reaction Mo((CH3)3CN)2(N(CH3)2)2* → Mo((CH3)3CN)2(N(CH3)2)* + N(CH3)2* on Mo(110) precovered with 9.1 CO per nm², cell cross-section 1.75 nm^2
functional: optB88-vdW//rev-vdW-DF2
remark: the same calculation in rev-vdW-DF2 missed its lab check on clean surfaces' barriers; it binds differently on the clean surface
ΔEa,app (covered − clean), with gas-phase reference states: 2.60 eV